Calculated properties

a-SiO2 with a surface OH coverage of 4.1 per nm², reaction O-H* + HfCl4 → O-HfCl3* + HCl at a full inhibitor layer of CF3COOH (bound by CF3COOH + OH* → C2O2F3* + H2O; 3.4 per nm²), less one molecule per cell,, 1.45 nm² cell, gas at 10 Pa | transition-state theory on HSE06-D3(BJ)//r2SCAN+rVV10 (remark: not checked against measurements; one patch of a glass that a learned potential made; the slab has a lower form; with estimated vibrations) | log10 of the net rate per site in s⁻¹, ignoring competing reactions (150 °C): 3.5 | log10 of the net rate per site in s⁻¹, ignoring competing reactions (250 °C): 2.7 | log10 of the net rate per site in s⁻¹, ignoring competing reactions (350 °C): 2.2